formula & symmetry & system & theory & remark & result \\
\hline
solid Sr(C13H23)2(thf) (C13H23 has SMILES C=C(C=C([CH2-])C(C)(C)C)C(C)(C)C) & - & molecular crystal, SG P-1, 4 f.u./primitive cell & rev-vdW-DF2 & - & ⟨Sr–O⟩ 2.540 angstrom; ⟨Sr–C⟩ 2.888 angstrom; shortest non-bonded C...H distance between molecules 2.58 angstrom; minimum intermolecular H–H distance 2.03 angstrom; minimum intermolecular C–C distance 3.57 angstrom \\
reaction Mo(N(CH3)2)4* + H* → Mo(N(CH3)2)3* + HN(CH3)2* on Mo(321) precovered with 10.8 H per nm² & - & 1.67 nm² of surface per periodic cell & harmonic transition-state theory on rev-vdW-DF2 & this method missed its lab check on clean surfaces' barriers; only an estimate, as no saddle converged; may be too fast, as any rise to the separated fragments isn't counted & log10 k$_{fwd}$ (s⁻¹ per site, unit coverages) at 200 °C 4.3; log10 k$_{fwd}$ (s⁻¹ per site, unit coverages) at 300 °C 6.0; log10 k$_{fwd}$ (s⁻¹ per site, unit coverages) at 400 °C 7.3 \\
hydrogen-covered AlN(0001) & - & reaction GaCl(g) + H* → GaHCl* (insertion in a surface bond) at a surface Al atom, three-quarters of the surface atoms H-terminated, A = 1.00 nm² per cell & r2SCAN+rVV10 & not checked against measurements; other bonds change too & E$_{rxn}$ (product vs. separated reactants) -2.48 eV \\
reaction Hf(NH3)CpCl* → Hf(HCl)(NH2)(Cp)* on Hf/N-terminated HfN(100) & - & - & harmonic transition-state theory on rev-vdW-DF2 & this method missed its lab check on barriers; only an estimate, as no saddle converged; a reactant or product has no intact minimum & base-10 logarithm of the forward reaction rate constant in s⁻¹ at 200 °C -3.6; base-10 logarithm of the forward reaction rate constant in s⁻¹ at 300 °C -0.4; base-10 logarithm of the forward reaction rate constant in s⁻¹ at 400 °C 1.8 \\
amorphous In2O3 & - & In atom (with a share of the trapped electrons; neighbours O at 2.22, 2.23, 2.23 and 2.33 Å; nearest metal In at 3.33 Å; 3.0 Å from the defect) at interstitial H (charge -1; as a hydroxyl; nearest metals In at 2.5 Å, In at 2.6 Å, In at 2.8 Å, In at 2.9 Å and In at 3.0 Å) & LAK ΔSCF on r2SCAN geometries & not checked against measurements; a learned potential made the glass; it may ionize in a larger cell; metals trap two of the electrons, and in HSE06 such forms are almost never as stable as charge +1; includes a lasting rearrangement of the glass; without the cell's charged background, about 0.2 eV higher per unit of positive charge & In 3d core-level binding energy shift relative to the In average in the defect-free film -0.48 eV \\
non-crystalline CaMgSi$_2$O$_6$ & - & reaction Si-O + NH3 → Si-NH2 + H-O of one molecule with one Si-O bond, at one 1.6 Å bond picked as typical, with the attacked Si bonded to 4 O, and the leaving O to 1 Si, 1 Mg and 1 Ca at angles of 118° and 144° to the bond & PBE0-D3(BJ) on r2SCAN+rVV10 geometries & a learned potential made the glass & calculated Γ-point band gap of the cell before the molecule is introduced 6.59 eV; calculated supercell band gap at Γ with the unreacted molecule nearby 6.65 eV; calculated band gap E$_g$ of the simulation cell (Γ point, product) 6.68 eV \\
Si$_2$H$_6$ + F → SiH$_3$SiH$_2$ + HF reaction with all species adsorbed on Si/Ti-terminated Ti$_5$Si$_3$(0001) & - & - & rev-vdW-DF2 & the program warned about an electronic state; a much lower path may exist & d(Si–H) at the transition state for the bond being cleaved 1.86 angstrom; H···F distance in the TS geometry (bond making) 1.15 angstrom; magnitude of the imaginary frequency at the transition state in the rigid-slab approximation 793 cm-1; Q$_{ads}$^TS (Bader, net) -1.13 e; ZPE correction to the forward barrier -0.07 eV \\
m-HfO$_2$ & - & ($\mathrm{Nb_{Hf}}$–$\mathrm{Sr_{Hf}}$) defect complex, charge 0, spin 1/2, about C1 symmetry, nucleus: Nb with 7 O at 1.83 to 2.27 Å, part of the defect, 3.87 Å from the atom with the most spin & DD-PBE0 on HSE06 geometries & transition-metal guests' couplings missed their lab check; this charge is never the stable one & A$_{iso}$(⁹³Nb) -0.28 MHz; axial part (A∥ − A$_{iso}$)/2 of the niobium-93 hyperfine tensor 0.23 MHz \\
P vacancy near the interface between HfO$_2$ and In-terminated InP(001) & - & 2.0 Å into the InP from interface 2, the lower cation-terminated (001) face of InP against HfO2, at a site bonded to 4 In & HISS & one site in one model; the same calculation in HSE06 missed its lab check & Fermi level position above the InP VBM where the stable charge state changes between +3 and +1 0.68 eV \\
gaseous SnEtCl3 & - & name: trichloro(ethyl)tin & G0W0@ωB97X-D3(BJ)//ωB97X-D3(BJ) & not checked against measurements & IE of occupied level 2, numbered from the top with degenerate levels merged 11.8 eV; IE of occupied level 3, numbered from the top with degenerate levels merged 12.2 eV; IE of occupied level 4, numbered from the top with degenerate levels merged 12.9 eV; IE of occupied level 5, numbered from the top with degenerate levels merged 13.5 eV; IE of occupied level 6, numbered from the top with degenerate levels merged 13.5 eV; IE of occupied level 7, numbered from the top with degenerate levels merged 13.8 eV \\
an O vacancy near the interface of SiO2 on the polar faces of Al0.25Ga0.75N & - & 1.1 Å into the amorphous SiO2 from interface 2, the N face, (000-1), of Al0.25Ga0.75N against SiO2, total charge 0, reaction: Si-Si + a free H atom → Si• + H-Si, or a bridge of H & r2SCAN + harmonic transition-state theory & one path at one site in one model; only H's modes are counted, with one too many at the saddle; no tunnelling; not checked against measurements & KIE (k$_H$/k$_D$) of the forward reaction at 125 °C 0.7; KIE (k$_H$/k$_D$) of the forward reaction at 400 °C 0.9; hydrogen/deuterium rate ratio of the back reaction at 125 °C 2.1; hydrogen/deuterium rate ratio of the back reaction at 400 °C 1.4 \\
monoclinic ZrO$_2$ & P2$_1$/c & ($\mathrm{Nb_{Zr}}$–$\mathrm{V_{O}}$) defect complex, charge -1, spin 1, on the O site with 4 Zr at a mean 2.21 Å, about C1 symmetry, nucleus: Nb with 6 O at 2.12 to 2.27 Å, part of the defect and with the most spin & r2SCAN on HSE06 geometries & transition-metal guests' couplings missed their lab check; much of the isotropic part may be the PAW potential's error; the PAW potential put a test molecule's isotropic part far off; the orbital term is left out, and may be large; in a test radical the isotropic part was over 25% off the all-electron value & A$_{iso}$(⁹³Nb) -156 MHz \\
WSe$_2$ & - & Se primary knock-on atom (PKA), 2H stacking, PKA with 3 bonded W, 150-atom cell, 0 K, lattice from r2SCAN+rVV10, launched along [0.7 0.3 -1 0.48] (31° from a bonded neighbour), path 0.9 Å from the Se atom 4.6 Å in front, one trajectory with 67.5 eV recoil energy & HSE06 on r2SCAN geometries & not checked against measurements & stored defect energy after relaxation 6.89 eV \\
oxygen vacancy near the interface of silicon (001) with Si$_4$O$_5$N$_2$ & - & distance to interface 1 = 4.7 Å, in a-Si$_4$O$_5$N$_2$, Si coordination number 2 & HSE06 & one site in one model; one charge is only metastable; the defect moves or rebonds away from this site; its rebonding leaves an atom further out short of a bond; not converged with the cell's size; this method missed its lab check & mass-weighted displacement ΔQ between charge states +2 and +1 3.3 amu^½ Å \\
amorphous In-Ga-Zn-O (In:Ga:Zn = 3:2:1) & - & H atom (neighbours Ga at 1.65 Å (which has 3 O), Zn at 1.75 Å (3 O); nearest O at 2.54 and 2.62 Å) at an O vacancy holding two H (charge 0; as two H on metals; the missing O was bonded to 2 In, 1 Ga and 1 Zn; nearest metals Zn at 1.7 Å, Ga at 2.0 Å, In at 2.8 Å, In at 2.8 Å and In at 3.2 Å) & HSE06 on r2SCAN geometries & such values missed their lab check, which had only other elements; a learned potential made the glass; includes a lasting rearrangement of the glass & ²H C_Q 0.090 MHz; EFG asymmetry parameter η 0.07 \\
In-Ga-O in the amorphous phase (In:Ga at. ratio 1:1) & - & 36 Ga atoms, pristine, quenched model 7 & r2SCAN & not checked against measurements; a learned potential made the glass & initial-state Ga 1s core-electron binding energy (CEBE) relative to the mean of all Ga atoms, averaged across the 25 with bonds to 4 O 0.03 eV; initial-state Ga 1s core-electron binding energy (CEBE) relative to the mean of all Ga atoms, averaged across the 11 with bonds to 5 O -0.08 eV \\